First-principles data

tetragonal Cd4TeSe3 (I-42m, tetragonal) / r2SCAN / mass density: 5.58 g/cm³ / formation energy ΔE_cp relative to the most competing phases: 8 meV/atom / cohesion energy: 2.48 eV/atom
tetragonal Cd4BeTe5 (I-4, tetragonal) / r2SCAN / mass density: 5.65 g/cm³ / formation energy ΔE_cp relative to the most competing phases: 14 meV/atom / cohesion energy: 2.48 eV/atom
SrPd3Al2 (P6/mmm) / r2SCAN / mass density: 6.91 g/cm³ / formation energy ΔE_cp relative to the most competing phases: -26 meV/atom / cohesion energy: 4.40 eV/atom / D(E_F): 0.22 per eV per atom
trigonal BaCu2GeS4 (P3_121, trigonal) / r2SCAN+rVV10 / mass density: 4.58 g/cm³ / formation energy ΔE_cp relative to the most competing phases: -1 meV/atom / cohesion energy: 4.32 eV/atom; vs lab value: BaCu2GeS4 (trigonal): density 4.32 g/cm³ (directly measured, not X-ray)
trigonal SbSe (P-3m1, trigonal) / r2SCAN+rVV10 / mass density: 5.94 g/cm³ / formation energy ΔE_cp relative to the most competing phases: 22 meV/atom / cohesion energy: 2.97 eV/atom / D(E_F): 0.03 per eV per atom
Zr5Tl2C3 (R-3m) / r2SCAN / mass density: 8.57 g/cm³ / formation energy ΔE_cp relative to the most competing phases: 0 meV/atom / cohesion energy: 6.37 eV/atom / D(E_F): 0.27 per eV per atom
LiCo2Ni5 (P4/mmm) / r2SCAN / mass density: 8.20 g/cm³ / formation energy ΔE_cp relative to the most competing phases: 42 meV/atom / cohesion energy: 4.26 eV/atom / D(E_F): 0.66 per eV per atom
rhombohedral Hf4C3N (R-3m, rhombohedral) / r2SCAN / mass density: 12.89 g/cm³ / formation energy ΔE_cp relative to the most competing phases: 8 meV/atom / cohesion energy: 7.98 eV/atom / D(E_F): 0.14 per eV per atom
cubic perovskite BaNbO3 (Pm-3m) / r2SCAN / mass density: 6.70 g/cm³ / formation energy ΔE_cp relative to the most competing phases: -22 meV/atom / cohesion energy: 6.50 eV/atom
ThCo2Ge2 (I4/mmm) / r2SCAN / mass density: 9.84 g/cm³ / formation energy ΔE_cp relative to the most competing phases: -56 meV/atom / cohesion energy: 5.18 eV/atom / D(E_F): 0.51 per eV per atom
cubic W7Mo24Pt (Fm-3m, cubic) / r2SCAN / mass density: 12.51 g/cm³ / formation energy ΔE_cp relative to the most competing phases: 35 meV/atom / cohesion energy: 6.13 eV/atom / D(E_F): 0.68 per eV per atom
lautite (CuAsS) (Pnma) / r2SCAN / mass density: 4.90 g/cm³ / formation energy ΔE_cp relative to the most competing phases: -12 meV/atom / cohesion energy: 3.48 eV/atom; vs lab value: CuAsS (lautite, Pna21): density 4.9 g/cm³
hexagonal Na3Ba3Au2 (P-62m, hexagonal) / r2SCAN / mass density: 4.86 g/cm³ / formation energy ΔE_cp relative to the most competing phases: 26 meV/atom / cohesion energy: 2.42 eV/atom / D(E_F): 0.52 per eV per atom
rhombohedral InSbTe2 (R-3m, rhombohedral) / r2SCAN+rVV10 / mass density: 6.52 g/cm³ / formation energy ΔE_cp relative to the most competing phases: 89 meV/atom / cohesion energy: 2.81 eV/atom / D(E_F): 0.05 per eV per atom
hexagonal Th5CSb3 (P6_3/mcm, hexagonal) / r2SCAN / mass density: 10.50 g/cm³ / formation energy ΔE_cp relative to the most competing phases: -71 meV/atom / cohesion energy: 5.91 eV/atom / D(E_F): 0.56 per eV per atom
triclinic OsSb16Si16Te47 (P1, triclinic) / r2SCAN+rVV10 / mass density: 5.67 g/cm³ / formation energy ΔE_cp relative to the most competing phases: 48 meV/atom / cohesion energy: 3.20 eV/atom / D(E_F): 0.18 per eV per atom
monoclinic Sc2V2C3 (C2/m, monoclinic) / r2SCAN+rVV10 / mass density: 4.43 g/cm³ / formation energy ΔE_cp relative to the most competing phases: -7 meV/atom / cohesion energy: 6.60 eV/atom / D(E_F): 0.51 per eV per atom
tetragonal Fe4CoAl5 (P4/mmm, tetragonal) / r2SCAN / mass density: 5.63 g/cm³ / formation energy ΔE_cp relative to the most competing phases: 15 meV/atom / cohesion energy: 4.42 eV/atom / D(E_F): 0.22 per eV per atom
tetragonal Th4N3 (I4/mmm, tetragonal) / r2SCAN / mass density: 11.83 g/cm³ / formation energy ΔE_cp relative to the most competing phases: 70 meV/atom / cohesion energy: 6.84 eV/atom / D(E_F): 0.73 per eV per atom
Ta7Nb8C16Bi (P-1) / r2SCAN / mass density: 10.87 g/cm³ / formation energy ΔE_cp relative to the most competing phases: 214 meV/atom / cohesion energy: 7.65 eV/atom / D(E_F): 0.30 per eV per atom
orthorhombic V4Ge2C (Pbam, orthorhombic) / r2SCAN / mass density: 6.69 g/cm³ / formation energy ΔE_cp relative to the most competing phases: 47 meV/atom / cohesion energy: 5.33 eV/atom / D(E_F): 0.59 per eV per atom
triclinic CaSi2O5 / r2SCAN+rVV10 / mass density: 3.59 g/cm³ / formation energy ΔE_cp relative to the most competing phases: 37 meV/atom / cohesion energy: 6.44 eV/atom
hexagonal ZrRu2 (P6_3/mmc, hexagonal), ISPIN = 1 / r2SCAN / mass density: 9.93 g/cm³ / cohesion energy: 6.49 eV/atom / D(E_F): 0.953 per eV per atom
Zr2TiN (P63/mmc) / r2SCAN / mass density: 6.03 g/cm³ / formation energy ΔE_cp relative to the most competing phases: 156 meV/atom / cohesion energy: 6.13 eV/atom / D(E_F): 0.66 per eV per atom
monoclinic FeGa7Al24N32 (Cm, monoclinic) / r2SCAN / mass density: 3.99 g/cm³ / formation energy ΔE_cp relative to the most competing phases: 14 meV/atom / cohesion energy: 5.48 eV/atom
trigonal Ba9Ca17ScO27 (P3m1, trigonal) / r2SCAN0 / mass density: 4.71 g/cm³ / formation energy ΔE_cp relative to the most competing phases: 103 meV/atom
orthorhombic Y3GaO (Cmcm, orthorhombic) / r2SCAN+rVV10 / mass density: 5.61 g/cm³ / formation energy ΔE_cp relative to the most competing phases: 21 meV/atom / cohesion energy: 5.40 eV/atom / D(E_F): 0.49 per eV per atom
rhombohedral Li4LaP2 (R-3m, rhombohedral) / r2SCAN / mass density: 3.18 g/cm³ / formation energy ΔE_cp relative to the most competing phases: 10 meV/atom / cohesion energy: 3.41 eV/atom / D(E_F): 0.28 per eV per atom
hexagonal LaNi3Ge2 (P6_3/mmc, hexagonal) / r2SCAN / mass density: 7.88 g/cm³ / formation energy ΔE_cp relative to the most competing phases: 11 meV/atom / cohesion energy: 4.85 eV/atom / D(E_F): 0.58 per eV per atom
rhombohedral Mn2Pd4AlSn (R-3m, rhombohedral) / r2SCAN / mass density: 9.16 g/cm³ / formation energy ΔE_cp relative to the most competing phases: 9 meV/atom / cohesion energy: 4.34 eV/atom / D(E_F): 0.33 per eV per atom
orthorhombic Y5AsS4 (Immm, orthorhombic) / r2SCAN / mass density: 4.93 g/cm³ / formation energy ΔE_cp relative to the most competing phases: 3 meV/atom / cohesion energy: 5.71 eV/atom / D(E_F): 0.42 per eV per atom
monoclinic Hf4Rh5Ir (C2/m, monoclinic) / r2SCAN / mass density: 14.40 g/cm³ / formation energy ΔE_cp relative to the most competing phases: 12 meV/atom / cohesion energy: 6.93 eV/atom / D(E_F): 0.36 per eV per atom